The band of the skeletal bend at CH bonded to two C and Hf (the 2nd highest in wavenumber of 3 such; 2 modes per cell) at the reacting site after the step O-H* + Hf(MeCp)2Me(OMe) → O-Hf(MeCp)2Me* + MeOH on OH-terminated α-cristobalite SiO2(101) with 4.9 single Si-OH groups per nm² (1.6 nm² supercell) was studied in PBEsol (remark: not checked against measurements; the product may have lower forms; rough, from few k-points), where its absolute IR intensity A per cell (E ∥ surface, both directions summed) equals 0.2 km/mol. Within PBEsol, the band of the C-H stretch of CH3 bonded to N (the lower in wavenumber of 2 such; 2 modes per cell) at the reacting site before the step SiMe3* → SiMe2* + Me* (earlier: SiMe3(NMe2) dissociates at its bond to NMe2) on Ir(111) with no preadsorbed species (1.0 nm² supercell) (remark: not checked against measurements) is found to have an I_IR per cell (E ⊥ surface) of 3.8 km/mol. The band of the bend of CH bonded to two C and Ru (mixed with the C-C stretch of CH bonded to two C and Ru; the 3rd highest in wavenumber of 6 such; 3 modes per cell) at the reacting site after the step RuCp2 → C10H9Ru* + H* (RuCp2 dissociates at a C-H bond of a ring) on Ru(0001) with no preadsorbed species (1.0 nm² supercell) was studied in PBEsol (remark: not checked against measurements; the product may have lower forms), where its I_IR per cell (E ⊥ surface) equals 0.5 km/mol. Within rev-vdW-DF2, the band of the umbrella of CH3 bonded to Si (3 modes per cell) at the reacting site after the step O-H* + SiMe3(NMe2) → O-SiMe3* + HNMe2 on silicon (111) surface terminated with one OH group per outermost atom (1.2 nm² supercell) (remark: not checked against measurements; an idealized termination; the product may have lower forms) is found to have an I_IR per cell (E ⊥ surface) of 19 km/mol. Within r2SCAN+rVV10, the band of the antisymmetric Si-N stretch of NH bonded to two Si (one mode per cell) at the reacting site before the step N-H* + Hf(NMe2)4 → N-Hf(NMe2)3* + HNMe2 on β-Si3N4(0001) with 6.0 NH2 and 6.0 NH per nm² (1.5 nm² cell) (remark: not checked against measurements; less sure, as it couples to atoms that were held) is found to have an I_IR per cell (E ⊥ surface) of 3.3 km/mol. The band of the Ga-O stretch of OH bonded to Ga (the higher in wavenumber of 2 such; one mode per cell) at the reacting site before the step O-H* + AlMe3 → O-AlMe2* + CH4 on amorphous InGaZnO4 with 6.9 OH per nm² (1.2 nm² cell) was studied in PBEsol (remark: not checked against measurements; one small patch, and a learned potential made the glass; rough, from few k-points), where its absolute IR intensity A per cell (E ∥ surface, both directions summed) equals 100 km/mol. The band of the rock of CH3 bonded to two Rh (2 modes per cell) at the reacting site after the step OMe* → O* + CH3* (earlier: OMe is adsorbed alone) on bare Rh(111) (1.0 nm² cell) was studied in rev-vdW-DF2 (remark: not checked against measurements; the product may have lower forms), where its I_IR per cell (E ⊥ surface) equals 0.0 km/mol. The band of the Al-N stretch of NH2 bonded to Al and Hf (one mode per cell) at the reacting site before the step N-H* + N-Hf(NH2)3* → (N)2Hf(NH2)2* + NH3 (earlier: HfCl4 binds at N-H and loses Cl as HCl, then NH3 replaces the grafted group's Cl with NH2, releasing HCl (three times)) on AlN(10-10), with one NH2 on each top Al and one H on each top N (0.9 nm² cell) was studied in PBEsol (remark: not checked against measurements; another conformer than in r2SCAN+rVV10; rough, from few k-points), where its absolute IR intensity A per cell (E ∥ surface, both directions summed) equals 19 km/mol. Within rev-vdW-DF2, the band of the Si-H stretch of SiH bonded to three Ge (one mode per cell) at the reacting site before the step H* + H* → H2(g) (at neighbouring atoms of two dimers in one row (Si-H and Si-H)) on otherwise clean Si0.25Ge0.75(001)-2×1 (2.5 nm² cell) (remark: not checked against measurements) is found to have an I_IR per cell (E ⊥ surface) of 17 km/mol. Within PBEsol, the band of the Hf-O stretch of OH bonded to Hf (one mode per cell) at the reacting site before the step O-H* + Si(nPr)Cl3 → O-Si(nPr)Cl2* + HCl on hydroxylated (-111) surface of monoclinic HfO2 with 2.3 terminal OH/nm² and 2.3 bridging OH/nm² (1.3 nm² supercell) (remark: not checked against measurements; less sure, as it couples to atoms that were held; rough, from few k-points) is found to have an absolute IR intensity A per cell (E ∥ surface, both directions summed) of 26 km/mol. Within rev-vdW-DF2, the band of the rock of CH3 bonded to N (the 3rd highest in wavenumber of 3 such; 2 modes per cell) at the reacting site before the step O-H* + O-SiMe2(NMe2)* → (O)2SiMe2* + HNMe2 (earlier: SiMe2(NMe2)2 binds at O-H and loses NMe2 as HNMe2) on hydroxylated α-Al2O3(0001), with 15.3 bridging OH per nm² (1.4 nm² cell) (remark: not checked against measurements) is found to have an I_IR per cell (E ⊥ surface) of 0.0 km/mol. The band of the torsion of CH3 bonded to three Mo (one mode per cell) at the reacting site after the step Pt(MeCp)Me3 → Pt(MeCp)Me2* + Me* on Mo(110) with no preadsorbed species (1.1 nm² supercell) was studied in rev-vdW-DF2 (remark: not checked against measurements; other bonds also changed, which the equation doesn't show; the product may have lower forms), where its I_IR per cell (E ⊥ surface) equals 0.0 km/mol. Within PBEsol, the band of the skeletal bend at Mo bonded to Cl and three O (the higher in wavenumber of 2 such; one mode per cell) at the reacting site after the step O-H* + MoO2Cl2 → O-MoO2Cl* + HCl on OH/H-terminated Ge(100)-(2×1) (one of each per dimer, all OH on the same side of the dimer row) (1.3 nm² supercell) (remark: not checked against measurements; the product may have lower forms; rough, from few k-points) is found to have an absolute IR intensity A per cell (E ∥ surface, both directions summed) of 5.7 km/mol. Within r2SCAN+rVV10, the band of the C-H stretch of CH2 bonded to C and N (mixed with the symmetric C-H stretch of CH3 bonded to N; the lower in wavenumber of 2 such; 3 modes per cell) at the reacting site after the step Si-H* + Hf(NEtMe)4 → Si-Hf(NEtMe)3* + HNEtMe on H-terminated Si0.5Ge0.5(100)-(2×1) (one H per dimer atom) (1.2 nm² supercell) (remark: not checked against measurements; one random arrangement of the alloy; the product may have lower forms) is found to have an I_IR per cell (E ⊥ surface) of 82 km/mol. Within r2SCAN+rVV10, the band of the Zn-O stretch of OH bonded to Zn (4 modes per cell) on hydroxylated (10-10) surface of wurtzite ZnO (3.0 terminal OH/nm², 3.0 bridging OH/nm², 3.0 H2O/nm²) (1.3 nm² supercell) (remark: not checked against measurements) is found to have an I_IR per cell (E ⊥ surface) of 45 km/mol.